{"compound": "AsSeCl", "space_group": "P6₃mc", "method": "DFT (LDA)", "average volume per atom [Å3/atom]": 23}
{"compound": "In₈Te₂Se₃S₃", "system": "two-dimensional crystal", "method": "DFT-r2SCAN", "theoretical largest eigenvalue gap in the neighborhood of the Fermi level [eV]": 1.612, "theoretical E_LUMO − E_HOMO [eV]": 1.612}
{"compound": "Ga₃Pd₂Y₂", "space_group": "C2/m", "system": "neutral vacant gallium site (Va(Ga)) (6-fold site), 28-atom host supercell, chemical potentials taken from the elemental phases", "method": "DFT-PBEsol", "formation energy E_f [eV]": 2.0}
{"compound": "Hf2ZrTiN4", "space_group": "P3m1", "system": "(11-20) surface, 6.2 Å film", "method": "SOGGA", "electronic density of states near the Fermi level (within about 0.2 eV) [states/eV per atom]": 0.610}
{"compound": "V₂NiSe₆", "space_group": "C2/m", "system": "two-dimensional crystal, 1-layer-thick film", "method": "vdW-DF-cx", "electronic density of states near the Fermi level (within about 0.2 eV) [states/eV per atom]": 0.299}
{"compound": "Ca8AuBi5", "space_group": "I-4", "system": "neutral Ca-on-Bi antisite (site 2 of 2), 28-atom cell", "method": "DFT-r2SCAN", "remark": "doubtful", "theoretical largest eigenvalue gap in the neighborhood of the Fermi level [eV]": 0.203}
{"compound": "Au₃Pd₈", "space_group": "C2/m", "system": "(100)-oriented surface, d_slab = 8.5 Å", "method": "EAM (force field)", "E_surf [J/m2]": 1.6}
{"compound": "SnGe₈Si₃", "space_group": "P1", "system": "germanium-site gallium (Ga(Ge)) (site 6 of 8), 1/16 substitution", "method": "DFT-r2SCAN", "substitution energy [eV]": 0.2}
{"compound": "Zn2PBr", "space_group": "P-4m2", "system": "Se substituting for Br, 1 in 8", "method": "DFT-HSE06", "theoretical largest eigenvalue gap in the neighborhood of the Fermi level [eV]": 2.281, "theoretical E_LUMO − E_HOMO [eV]": 0.000}
{"compound": "Sn₂ZrHfS₈", "space_group": "I-4m2", "method": "DFT-HSE06", "average volume per atom [Å3/atom]": 24}
{"compound": "ZrCa₂O₄", "space_group": "Pbam", "system": "(010)-oriented surface, d_slab = 4.9 Å", "method": "WC", "remark": "doubtful: it includes the strain energy of another functional's geometry", "E_surf [J/m2]": 1.3}
{"compound": "HgAg₂GeSe₂Te₂", "space_group": "Fmm2", "system": "(110)-oriented surface, d_slab = 12.3 Å", "method": "DFT-HSE06", "remark": "doubtful: the cells may differ in a second way, such as a distortion that only some of them made, so their differences needn't come from the stated change", "conduction band minimum below the vacuum level [eV]": 4.7}
{"compound": "Al₃Cu₂Ir", "space_group": "P4/mmm", "system": "neutral aluminum-on-iridium antisite defect (Al(Ir)), 24-atom host supercell, chemical potentials taken from the elemental phases", "method": "r2SCAN+SOC", "formation energy E_f [eV]": 2.5}
{"compound": "ZnHgS₂", "system": "thin (11-20)-oriented layer, thickness ≈ 8 Å, indices referred to the ordered cell", "method": "DFT-HSE06", "ionization potential (IP) [eV]": 6.5}
{"compound": "Ag₂CuAu₂Ni₄", "space_group": "C2/m", "method": "HISS", "theoretical band gap Eg [eV]": 0.0}
{"compound": "Zn₃Cd₂MgS₆", "space_group": "P3m1", "system": "neutral magnesium-on-zinc antisite defect (Mg(Zn)) (site 2 of 3), 48-atom host supercell", "method": "DFT-r2SCAN", "average outward displacement of the defect's nearest neighbors [Å]": 0.072, "max. displacement of host atoms [Å]": 0.077}
{"compound": "SnNbHfS₆", "space_group": "P312", "system": "two-dimensional crystal, 1-layer-thick film", "method": "PBEsol+DMFT", "maximum dynamically screened moment of a d shell in the paramagnetic state [μB]": 0.158, "largest instantaneous d-electron local moment [μB]": 1.649, "quasi-particle mass in units of the bare band mass": 1.096}
{"compound": "Sn₃Ni₃Au", "space_group": "Cm", "system": "(010)-oriented surface, d_slab = 6.0 Å", "method": "DFT-HSE06", "theoretical band gap Eg [eV]": 0.0}
{"compound": "TaNa₂CsS₄", "space_group": "I-42m", "system": "(100)-oriented surface, d_slab = 7.2 Å", "method": "r2SCAN+SOC", "remark": "doubtful: it includes the strain energy of another functional's geometry", "E_surf [J/m2]": 0.2}
{"compound": "ScCaSb", "space_group": "P4/nmm", "system": "neutral antimony interstitial (Sbᵢ), 24-atom host supercell, chemical potentials taken from the elemental phases", "method": "GAM", "remark": "doubtful: it includes the strain energy of another functional's geometry", "formation energy E_f [eV]": 3.0}
{"compound": "Ni₂PtCo₃", "system": "thin (001)-oriented layer, slab thickness of about 10 Å", "method": "HISS", "remark": "doubtful: the run may have ended in a false, metastable or unconverged electronic or spin state", "vacuum work function [eV]": 4.4}
{"compound": "MnFeGa", "space_group": "I4mm", "system": "neutral Ga vacancy, 27-atom cell", "method": "DFT-PBEsol", "remark": "doubtful", "electronic density of states near the Fermi level (within about 0.4 eV) [states/eV per atom]": 0.894, "DOS spin polarization near EF [%]": 8.73, "net spin magnetic moment per cell [μB]": 0.840, "max. atomic spin moment ms [μB]": 0.970}
{"compound": "TlRuTeO₆", "space_group": "P312", "system": "(11-20)-oriented surface, d_slab = 5.3 Å", "method": "DFT-PBEsol", "vacuum work function [eV]": 6.0}
{"compound": "VNiNa₂F₇", "space_group": "Imma", "system": "neutral vanadium-on-nickel antisite defect, 44-atom host supercell, chemical potentials taken from the elemental phases", "method": "r2SCAN+rVV10", "remark": "not the ground state", "formation energy E_f [eV]": -2.7}